First-principles data

According to HSE06 ΔSCF on r2SCAN geometries, the B–As complex (B<sub>Ga</sub>–As<sub>Ga</sub>) in zincblende AsGa (charge 0, atom: As with 4 As at 2.53 to 2.67 Å, part of the defect) (remark: such values missed their lab check; one k-point can split like atoms by about 0.3 eV) has an As 3d core-electron binding energy shift (ΔCEBE) relative to the pristine lattice of 0.88 eV. According to PBEsol ΔSCF on r2SCAN geometries, Sn on In's site next to interstitial H in CuAu-I ordered InGaAs2 (space group P-4m2) (In and Ga in alternate (001) planes (the real alloy is mostly random), charge 0, atom: As with 2 Ga at 2.48 to 2.50 Å, 1 Sn at 2.61 Å and 1 In at 2.64 Å, 2.6 Å from the defect) (remark: such values missed their lab check; one k-point can split like atoms by about 0.3 eV) has an As 3d core-electron binding energy shift (ΔCEBE) relative to the pristine lattice of 0.10 eV. At the HSE06 ΔSCF level, an As atom (bonded to 1 Al at 2.43 Å and 3 Ga at 2.45 to 2.46 Å; 4.0 Å from the defect's centre; 4.9 Å into the Al0.25Ga0.75As from the interface) at Ga on As's site (charge 0; spin moment 2 μB; 4.9 Å into the Al0.25Ga0.75As from the interface) in a stack of fully strained Al<sub>0.25</sub>Ga<sub>0.75</sub>As epilayer on GaAs(001) (remark: atoms' shifts narrowly missed their lab check; one small model of the interface; the alloy is an ordered stand-in; the mean of any spin-split line) shows an As 3d binding energy shift with respect to the same atom without the defect of -0.16 eV.